formula	case	functional	remark	result
wurtzite AlN co-doped with 2.08% C and 2.08% O on the anion sublattice	variable-cell relaxation to zero stress, Al48CN46O supercell, single-domain state	LDA	not checked against measurements	elastic constant C11 393 GPa; elastic constant C12 145 GPa; elastic constant C13 109 GPa; elastic constant C33 346 GPa; elastic constant C44 115 GPa
H2S on H-terminated Si0.5Ge0.5(100)-(2×1), with one H per dimer atom	undissociated, 0.82 molecules/nm²	ωB97M-V//r2SCAN+rVV10	not checked against measurements; one random arrangement of the alloy	binding energy to the surface (negative if bound) -0.27 eV